WC run on PtS in P42/mmc, No. 131, -0.5% uniaxial strain along [100] finished: theoretical VBM–CBM gap = 0.4 eV [experiment: unstrained PtS (P42/mmc): optical gap 0.8 eV (298 K)]
PET-OMAD-S (machine-learned potential) run on Cd3Pt4Al in I4/mmm finished: C44 = 65.97 GPa, νH = 0.349, longitudinal sound velocity vl (polycrystalline) = 4.020 km/s, vt (polycrystal) = 1.937 km/s, Debye characteristic temperature from elastic data = 256.9 K
HSE06 run on rock salt BrNa in Fm-3m, No. 225 finished: theoretical VBM–CBM gap = 5.3 eV [experiment: band gap 7.5 eV (NaCl structure, approximate value)]
PBEsol run on TaV in P4/nmm, No. 129 finished: density of states within about 0.2 eV of the Fermi energy = 1.526 states/eV per atom, mean Fermi velocity ⟨vF⟩ = 4.002 10⁵ m/s, free-carrier plasma energy averaged over all directions = 7.316 eV, Drude plasma frequency for light polarized in the basal plane = 7.392 eV, Drude ħω_p (c-axis component) = 7.163 eV, direction-averaged resistivity scaling figure of merit (ρ0λ) = 4.444 10⁻¹⁶ Ω m²
PBEsol run on Ca2CdTeO6 in R3 (remark: without LO-TO splitting) finished: highest-frequency Γ mode without LO–TO splitting = 674 cm-1
PBEsol run on Ba2SiZn3 in P-6m2, No. 187 finished: formation energy = -0.3 eV/atom
PBEsol run on Ba2AlInO5 in Fmm2 (remark: doubtful: the cell and its end members may not have kept one structure) finished: mixing energy relative to Ba2In2O5 and Ba2Al2O5 in the I-42m structure = -5.582 meV per atom
r²SCAN+SOC run on Ir3Ru in Imm2, No. 44 (remark: doubtful: it includes the strain energy of another functional's geometry) finished: mixing energy relative to Ru and Ir in the P63/mmc structure = -57.35 meV per atom
HSE06 run on C6MoSi4V in P3m1, No. 156 finished: formation energy = 0.0 eV/atom
HSE06+D3(BJ) run on Zr2SiAsTe2 in P-4m2, +0.75% biaxial strain in the (001) plane finished: atomic volume = 21 Å^3/atom
LDA run on NiRuW2 in P4/mmm, No. 123 finished: atomic volume = 13 Å^3/atom
SevenNet-l3i5 (machine-learned potential) run on HgPdSc4 in P4/mmm, No. 123 finished: bulk modulus B = 64 GPa
HSE06+D3(BJ) run on Al4In2S3Se3 in Cm, No. 8 finished: conduction-band effective mass = 0.48 m_e
PBEsol run on F6LiRbZr in P312, No. 149, on the lattice of CsLiZrF6 finished: εs = 8
r²SCAN run on HgIn2Te2 in P21/m, No. 11 finished: formation energy = -0.3 eV/atom
r²SCAN+SOC run on Nb4Pt in Fmmm finished: atomic volume = 17 Å^3/atom
PBEsol run on AuNTaZr2 in P4/mmm, No. 123 finished: wavenumber of the lowest-lying optical phonon at the Brillouin zone centre (negative if imaginary) = 82.22 cm-1
SevenNet-0 (machine-learned potential) run on Mo5V3 in P4/mmm, No. 123, -1.5% biaxial strain in the (001) plane, other dimensions held finished: E_strained − E_unstrained = 11.12 meV per atom, direction-averaged in-plane stress σip (positive for tension) = -8.272 GPa
PBEsol run on Pb4SSe2Te in P2/m, +1.6% biaxial strain in the (001) plane finished: wavenumber of the lowest-lying optical phonon at the Brillouin zone centre (negative if imaginary) = -37.33 cm-1
PBEsol run on BrCd2ClCs2F4 in I4mm, No. 107 finished: conduction-band effective mass = 0.42 m_e
PBEsol run on Cu3P in Pm-3m, No. 221 (remark: without LO-TO splitting) finished: highest-frequency Γ mode without LO–TO splitting = 456 cm-1
PBEsol run on AuPdTi in I4mm, No. 107, -1% biaxial strain in the (110) plane finished: wavenumber of the lowest-lying optical phonon at the Brillouin zone centre (negative if imaginary) = 133.5 cm-1
EAM (force field) run on FeNi4 in Immm, No. 71 finished: bulk modulus B = 228 GPa
PET-MAD-S 1.6 (machine-learned potential) run on AlLaLi2Te4 in P2/m, No. 10 finished: shear modulus (VRH average) = 19.28 GPa, polycrystalline Young's modulus (Hill) = 48.79 GPa, νH = 0.265, longitudinal sound velocity vl (polycrystalline) = 3.454 km/s, vt (polycrystal) = 1.952 km/s, Debye characteristic temperature from elastic data = 212.1 K